Calculated properties

Within r2SCAN, the Nb-Ni-Ir compound NbNiIr in P63/mmc, hexagonal is found to have an interband part of Im ε(ω) at a photon energy of 3 eV of 29 and an interband part of Im ε(ω) at a photon energy of 5 eV of 11. Within r2SCAN, the zirconium silver germanide Zr5AgGe3 in P63/mcm, hexagonal is found to have an interband part of Im ε(ω) at a photon energy of 3 eV of 13 and an interband part of Im ε(ω) at a photon energy of 5 eV of 13. Within r2SCAN, the Y-Co-Ni compound Y3Co2Ni in P4/mmm, tetragonal is found to have an interband part of Im ε(ω) at a photon energy of 3 eV of 12 and an interband part of Im ε(ω) at a photon energy of 5 eV of 9.4. the Ti-Ag-Al compound TiAgAl in Cmcm, orthorhombic was studied in r2SCAN, where its interband part of Im ε(ω) at a photon energy of 3 eV equals 14 and its interband part of Im ε(ω) at a photon energy of 5 eV equals 9.7. Within r2SCAN, the Ni-Rh-Al compound NiRhAl2 in P4/mmm, tetragonal is found to have an interband part of Im ε(ω) at a photon energy of 3 eV of 9.8 and an interband part of Im ε(ω) at a photon energy of 5 eV of 5.7. the scandium gold aluminum silicide Sc3AuAl3Si2 in P-62m, hexagonal was studied in r2SCAN, where its interband part of Im ε(ω) at a photon energy of 0.5 eV equals 46, its interband part of Im ε(ω) at a photon energy of 0.75 eV equals 32, its interband part of Im ε(ω) at a photon energy of 1 eV equals 29, its interband part of Im ε(ω) at a photon energy of 1.25 eV equals 21, its interband part of Im ε(ω) at a photon energy of 1.5 eV equals 21 and its interband part of Im ε(ω) at a photon energy of 2 eV equals 20. Within r2SCAN, the Ti-Ru-Al compound TiRuAl in Cmcm, orthorhombic is found to have an interband part of Im ε(ω) at a photon energy of 0.5 eV of 27, an interband part of Im ε(ω) at a photon energy of 0.75 eV of 25, an interband part of Im ε(ω) at a photon energy of 1 eV of 20, an interband part of Im ε(ω) at a photon energy of 1.25 eV of 22, an interband part of Im ε(ω) at a photon energy of 1.5 eV of 24 and an interband part of Im ε(ω) at a photon energy of 2 eV of 20. the scandium zirconium indium boride ScZr2InB in P4/mmm, tetragonal was studied in r2SCAN, where its interband part of Im ε(ω) at a photon energy of 0.5 eV equals 1.3, its interband part of Im ε(ω) at a photon energy of 0.75 eV equals 3.4, its interband part of Im ε(ω) at a photon energy of 1 eV equals 9.8, its interband part of Im ε(ω) at a photon energy of 1.25 eV equals 15, its interband part of Im ε(ω) at a photon energy of 1.5 eV equals 18 and its interband part of Im ε(ω) at a photon energy of 2 eV equals 20. Within r2SCAN+rVV10, NiAs-type scandium monotelluride is found to have an interband part of Im ε(ω) at a photon energy of 3 eV of 5.6 and an interband part of Im ε(ω) at a photon energy of 5 eV of 8.1. Within r2SCAN, BaCoGa3 in Pm-3m is found to have an interband part of Im ε(ω) at a photon energy of 0.5 eV of 38, an interband part of Im ε(ω) at a photon energy of 0.75 eV of 27, an interband part of Im ε(ω) at a photon energy of 1 eV of 23, an interband part of Im ε(ω) at a photon energy of 1.25 eV of 24, an interband part of Im ε(ω) at a photon energy of 1.5 eV of 21 and an interband part of Im ε(ω) at a photon energy of 2 eV of 22. Within r2SCAN, the scandium tungsten boride ScWB3 in Cmcm, orthorhombic is found to have an interband part of Im ε(ω) at a photon energy of 3 eV of 13 and an interband part of Im ε(ω) at a photon energy of 5 eV of 11. Sc3Ru3Ga2B in P-62m was studied in r2SCAN, where its interband part of Im ε(ω) at a photon energy of 3 eV equals 18 and its interband part of Im ε(ω) at a photon energy of 5 eV equals 10. Within r2SCAN, the scandium iridium phosphide Sc3Ir4P4 in Immm, orthorhombic is found to have an interband part of Im ε(ω) at a photon energy of 0.5 eV of 32, an interband part of Im ε(ω) at a photon energy of 0.75 eV of 23, an interband part of Im ε(ω) at a photon energy of 1 eV of 15, an interband part of Im ε(ω) at a photon energy of 1.25 eV of 16, an interband part of Im ε(ω) at a photon energy of 1.5 eV of 17 and an interband part of Im ε(ω) at a photon energy of 2 eV of 13. Within r2SCAN, the Ba-Au-Bi compound Ba2Au7Bi in P-4m2, tetragonal is found to have an interband part of Im ε(ω) at a photon energy of 3 eV of 8.1 and an interband part of Im ε(ω) at a photon energy of 5 eV of 6.2. Within r2SCAN, AcScPd2Ga2 in P-3m1 is found to have an interband part of Im ε(ω) at a photon energy of 0.5 eV of 64, an interband part of Im ε(ω) at a photon energy of 0.75 eV of 52, an interband part of Im ε(ω) at a photon energy of 1 eV of 31, an interband part of Im ε(ω) at a photon energy of 1.25 eV of 25, an interband part of Im ε(ω) at a photon energy of 1.5 eV of 19 and an interband part of Im ε(ω) at a photon energy of 2 eV of 10. the Ni-Ru-Sn compound NiRuSn4 in I4/mcm, tetragonal was studied in r2SCAN, where its interband part of Im ε(ω) at a photon energy of 0.5 eV equals 53, its interband part of Im ε(ω) at a photon energy of 0.75 eV equals 41, its interband part of Im ε(ω) at a photon energy of 1 eV equals 31, its interband part of Im ε(ω) at a photon energy of 1.25 eV equals 23, its interband part of Im ε(ω) at a photon energy of 1.5 eV equals 19 and its interband part of Im ε(ω) at a photon energy of 2 eV equals 17. Within r2SCAN, the Ca-Pd-Ag compound Ca5Pd2Ag in I4/mcm, tetragonal is found to have an interband part of Im ε(ω) at a photon energy of 3 eV of 4.6 and an interband part of Im ε(ω) at a photon energy of 5 eV of 3.6. Within r2SCAN, the Pt-Ag-Au compound PtAgAu4 in Cmc21, orthorhombic is found to have an interband part of Im ε(ω) at a photon energy of 3 eV of 8.5 and an interband part of Im ε(ω) at a photon energy of 5 eV of 5.0. the Ca-Cu-Al compound Ca3Cu6Al2 in Im-3m, cubic was studied in r2SCAN, where its interband part of Im ε(ω) at a photon energy of 0.5 eV equals 64, its interband part of Im ε(ω) at a photon energy of 0.75 eV equals 41, its interband part of Im ε(ω) at a photon energy of 1 eV equals 25, its interband part of Im ε(ω) at a photon energy of 1.25 eV equals 21, its interband part of Im ε(ω) at a photon energy of 1.5 eV equals 22 and its interband part of Im ε(ω) at a photon energy of 2 eV equals 9.9. the Cs-Rb-Tl-Bi compound CsRbTlBi in Imm2, orthorhombic was studied in r2SCAN+rVV10, where its interband part of Im ε(ω) at a photon energy of 0.5 eV equals 0.02, its interband part of Im ε(ω) at a photon energy of 0.75 eV equals 5.8, its interband part of Im ε(ω) at a photon energy of 1 eV equals 10, its interband part of Im ε(ω) at a photon energy of 1.25 eV equals 15, its interband part of Im ε(ω) at a photon energy of 1.5 eV equals 11 and its interband part of Im ε(ω) at a photon energy of 2 eV equals 6.3. the palladium iridium telluride PdIrTe3 in Cmc21, orthorhombic was studied in r2SCAN, where its interband part of Im ε(ω) at a photon energy of 0.5 eV equals 47, its interband part of Im ε(ω) at a photon energy of 0.75 eV equals 34, its interband part of Im ε(ω) at a photon energy of 1 eV equals 28, its interband part of Im ε(ω) at a photon energy of 1.25 eV equals 24, its interband part of Im ε(ω) at a photon energy of 1.5 eV equals 18 and its interband part of Im ε(ω) at a photon energy of 2 eV equals 15. Within r2SCAN, La3ZrIn12 in P4/mmm is found to have an interband part of Im ε(ω) at a photon energy of 0.5 eV of 89, an interband part of Im ε(ω) at a photon energy of 0.75 eV of 39, an interband part of Im ε(ω) at a photon energy of 1 eV of 31, an interband part of Im ε(ω) at a photon energy of 1.25 eV of 37, an interband part of Im ε(ω) at a photon energy of 1.5 eV of 35 and an interband part of Im ε(ω) at a photon energy of 2 eV of 24. Within r2SCAN, the calcium gold arsenide Ca2AuAs2 in C2/m, monoclinic is found to have an interband part of Im ε(ω) at a photon energy of 0.5 eV of 4.2, an interband part of Im ε(ω) at a photon energy of 0.75 eV of 3.0, an interband part of Im ε(ω) at a photon energy of 1 eV of 2.8, an interband part of Im ε(ω) at a photon energy of 1.25 eV of 6.7, an interband part of Im ε(ω) at a photon energy of 1.5 eV of 11 and an interband part of Im ε(ω) at a photon energy of 2 eV of 13. the Ca-Ru-Sn compound Ca2RuSn2 in C2/m, monoclinic was studied in r2SCAN, where its interband part of Im ε(ω) at a photon energy of 0.5 eV equals 34, its interband part of Im ε(ω) at a photon energy of 0.75 eV equals 24, its interband part of Im ε(ω) at a photon energy of 1 eV equals 19, its interband part of Im ε(ω) at a photon energy of 1.25 eV equals 18, its interband part of Im ε(ω) at a photon energy of 1.5 eV equals 18 and its interband part of Im ε(ω) at a photon energy of 2 eV equals 14.